clean In2O3(111) (bixbyite, space group Ia-3), surface In atom (bonded to 5 O, and to S of the adsorbate; 0.8 Å below the adsorbate-free surface's top heavy atom; one of 2 alike) beside reacted H2S (split into SH (on In) and H (on O)), 0.56 nm⁻² coverage by r2SCAN ΔSCF on r2SCAN+rVV10 geometries (remark: its lab check passed, but had no case like this; other products may be lower) → In 3d5/2 CLS relative to the substrate component 0.12 eV, In 3d5/2 initial-state shift vs. the substrate line 0.04 eV, final-state component of the In 3d5/2 CLS (referenced to the substrate line) 0.08 eV
bare InP(110), surface In atom (bonded to 3 P, and to O of the adsorbate; 0.4 Å below the adsorbate-free surface's top heavy atom) beside intact adsorbed RuO4, coverage 0.68 per nm² by r2SCAN ΔSCF on r2SCAN+rVV10 geometries (remark: its lab check passed, but had no case like this; partly dissociated, with a bond stretched by over 18%; at best metastable, as a reacted form is lower) → In 3d5/2 CLS relative to the substrate component -0.18 eV, In 3d5/2 initial-state shift vs. the substrate line -0.42 eV, final-state component of the In 3d5/2 CLS (referenced to the substrate line) 0.24 eV